1. CsTlBr₃ [Fm-3m]: DFT-r2SCAN atomic volume 40 A^3/atom
2. TiMo₂Al [Fm-3m]: DFT-r2SCAN atomic volume 15 A^3/atom
3. Co₂Ni₂Zn [I4/mmm]: DFT-PBEsol atomic volume 11 A^3/atom
4. CsCr₂F₆ [C2/m]: r²SCAN+U atomic volume 16 A^3/atom
5. Cd₃GaSb₃ [P2₁/c]: r²SCAN+rVV10 atomic volume 28 A^3/atom
6. CuTa₃S₆ [P6₃22]: r²SCAN+rVV10 atomic volume 17 A^3/atom
7. PNH₃Cl₃ [P2₁/m]: r²SCAN+D4 atomic volume 16 A^3/atom
8. Li₄PtCdGe₂ [R3m]: DFT-r2SCAN atomic volume 15 A^3/atom